Simulation summary

HfNbN<sub>2</sub> in No. 57, neutral vacant hafnium site (Va<sub>Hf</sub>), 32-atom cell, from the pure elements by PET-MAD-S 1.6 (machine-learned potential) → formation energy E<sub>f</sub> 3.68 eV
Sr<sub>2</sub>RuRhGe<sub>2</sub> in No. 115, neutral vacant strontium site (Va<sub>Sr</sub>), 24-atom cell, from the pure elements by r2SCAN+D3(BJ)-ATM → formation energy E<sub>f</sub> 2.00 eV